Calculations on Pca21 HfO2 with N replacing 3.12% of the anions and H replacing 3.12% of the anions (stress-free, Hf32O60N2H2 cell) with r²SCAN+rVV10 (remark: not checked against measurements) yield a tr(ε_∞)/3 of 4.85.